Calculated properties

reaction Rh(CH2CHCHCH2)(Cp)* → Rh(Cp)* + CH2CHCHCH2* on Rh(211) precovered with 11.2 H per nm², in-plane cell area 1.78 nm²; rev-vdW-DF2; Rh-C distance in the transition state (breaking bond) 2.31 Å; magnitude of the transition state's imaginary frequency (rigid slab) 226 cm-1; net Bader charge on the adsorbate in the transition state -0.07 e; zero-point correction to the forward barrier -0.07 eV